Computed values

formula	system	method	remark	result
non-crystalline InGaZnO4	Zn atom (bonded to 4 O; 3.18 Å from the defect) at interstitial H (charge +1; as a hydroxyl; nearest metals In at 2.5 Å, Ga at 2.5 Å, Zn at 2.5 Å, In at 2.5 Å and In at 3.0 Å)	LAK on r2SCAN geometries	such values missed their lab check; a learned potential made the glass	quadrupole coupling C_Q of ⁶⁷Zn 20.5 MHz
a-InGaZnO (In:Ga:Zn = 5:1:6)	Zn atom (bonded to 5 O; 3.84 Å from the defect) at an O vacancy (charge +2; the missing O was bonded to 2 In and 1 Zn; nearest metals Zn at 2.1 Å, In at 2.4 Å, In at 2.4 Å, Zn at 3.0 Å and In at 3.3 Å)	r²SCAN	such values missed their lab check; a learned potential made the glass; includes a lasting rearrangement of the glass	quadrupole coupling C_Q of ⁶⁷Zn 13.9 MHz; field-gradient asymmetry η 0.72